Simulation summary

Formula & Symmetry & Method & Result \\
\hline
KMgCrSe3 & P2_1/m, no. 11 & r2SCAN+rVV10 & electrons per atom (filled shells, K 3p) 6.0; band centre from the valence band top (filled shells, K 3p) -13.95 eV; electrons per atom (filled shells, Cr 3d) 4.7; band centre from the valence band top (filled shells, Cr 3d) -2.05 eV; electrons per atom (filled shells, Se 4p) 5.0; band centre from the valence band top (filled shells, Se 4p) -2.50 eV \\
Au5GaSn4 & P1, no. 1 & DFT-r2SCAN & electrons per atom (filled shells, Au 5d) 9.6; band centre from the Fermi level (filled shells, Au 5d) -5.01 eV; electrons per atom (filled shells, Ga 4s) 1.4; band centre from the Fermi level (filled shells, Ga 4s) -6.29 eV; electrons per atom (filled shells, Ga 4p) 2.2; band centre from the Fermi level (filled shells, Ga 4p) -4.21 eV \\